Computed values

Compound	Space group	Case	Theory	Remark	Result
Ge₉Si₇	Cm, No. 8	As_{Ge} center (site 8 of 9), substitution level 1/18	r2SCAN meta-GGA	-	lattice constant a 13.03 Å; lattice constant b 3.963 Å; lattice constant c 13.57 Å; mean distance from the doped site to its 4 nearest neighbours 2.478 Å; change in volume per atom 0.101 %
IrCoNi₂Al₄	R-3m, No. 166	-	GGA-PBEsol	-	density of states within about 0.4 eV of the Fermi level 0.543 states/eV per atom; spin polarisation near the Fermi level -6.51 %; largest spin moment on one atom 0.369 μB
Zr4CuSe4S4	F-43m	-	GGA-PBEsol	-	density of states within about 0.4 eV of the Fermi level 0.287 states/eV per atom; shear modulus (Hill average) 31.12 GPa; Young's modulus (Hill average) 81.09 GPa; elastic constant C11 101.9 GPa; elastic constant C12 51.81 GPa; elastic constant C44 35.97 GPa
WNi2Cu	P4/mmm	(110) surface, 7.5 Å film	r2SCAN meta-GGA	-	work function 4.7 eV
In₃Se₄	R-3m, No. 166	-	r2SCAN meta-GGA	-	density of states within about 0.4 eV of the Fermi level 0.192 states/eV per atom
IrAg₂Zn₈	Immm, No. 71	(010) facet, 10.1 Å thin film	GGA-PBEsol	-	surface energy 1.2 J/m2
MnSnSe₄	-	Se_{Sn}[0] center in a sheet, 36-atom simulation cell, with respect to the elemental phases	GGA-PBEsol	-	defect formation energy 1.2 eV
BiAlTe₃	P2₁/m, No. 11	(010) facet, 8.3 Å thin film	HSE06 hybrid DFT	-	theoretical band gap 1.5 eV
Fe₆MnCo₂	R-3, No. 148	-	vdW-DF2	doubtful: it includes the strain energy of another functional's geometry	energy of mixing from Fe2Co and Fe2Mn in the P-3m1 structure 4.538 meV/atom
NaPrO₂	I4₁/amd, No. 141	-	r2SCAN meta-GGA	-	largest spin moment on one atom 1.856 μB
Sc₈Ge₃BiTe₄	R-3m, No. 166	Al_{Ge} center, substitution level 1/6	GGA-PBEsol	-	density of states within about 0.4 eV of the Fermi level 0.336 states/eV per atom
Zn₂Ga₂N₂SO	Pm, No. 6	-	r2SCAN meta-GGA	-	mean electron mass 0.16 m_e